Simulation summary

With PBEsol, we obtain for the (010) surface of NbVO5 in Cm (5.5 Å film) a calculated VBM–CBM gap of 1.75 eV.
Calculations on the V_S (q = 0) defect in GaIn3SSe3 in P3m1 (periodic cell with 32 atoms) with PBE+D3(BJ) yield an average nearest-neighbor outward relaxation at the defect site of -0.231 Å and a max. displacement of host atoms of 0.232 Å.
Calculations on the half-Heusler LiPZn(110) surface (6.1 Å thin film) with PBE0@PBE yield a calculated direct gap Eg,dir of 2.776 eV.
With HSE03, we obtain for a two-dimensional (2D) nanosheet of tetradymite-type Sb2SeTe2 in R-3m (1L nanosheet) an ionization potential of 5.07 eV.
Calculations on the Ti_Hf defect (next to 4 N and 2 O) in Hf5N5O2 in C2/m (substituted fraction x = 1/15) with PBE (remark: doubtful) yield a substitution energy E_sub of 0.40 eV.
With RPBE, we obtain for the (001) surface of CoNi2Si6 in Immm (22.6 Å film) a DOS within ~0.2 eV of EF of 0.165 states/eV per atom.
With PBE+D3(BJ), we obtain for a two-dimensional (2D) nanosheet of BiLaOS2 in P4/nmm (2L) an E_vac − E_CBM of 4.50 eV.
Calculations on the (100) surface of tetragonal ZrOS in P4/nmm (14.4 Å film) with PBE yield a ⟨dNN⟩ of 2.328 Å, a film thickness measured between the outermost atomic centers of 14.03 Å and a minimum atomic pair distance r_min of 2.018 Å.